Computed values

## missing O atom with S added, near the boundary of amorphous SiO$_2$ on amorphous InGaZnO$_4$, 0.8 Å into the amorphous InGaZnO4 from interface 1
HISS results
remark: one site in one model; one charge is only metastable; the passivant doesn't stay bonded at the defect; includes a wider rearrangement of the stack; an unsure charge correction; its depth differs with its charge; the same calculation in HSE06 missed its lab check
transition level above valence band of amorphous InGaZnO4 (+6/+5): 5.10 eV